DFT results

α-cristobalite SiO2(101) with 4.9 single silanols per nm², reaction O-VO(OiPr)2* → O-VHO(OiPr)* + Me2C=O (β-hydride elimination; following O-H* + VO(OiPr)3 → O-VO(OiPr)2* + iPrOH; the grafted V is bonded to one O of the surface), 1.63 nm² cell by r2SCAN+rVV10 => ZPE correction to the barrier -0.16 eV, difference in zero-point energy between the separated products and the reactant state (products minus reactant) -0.22 eV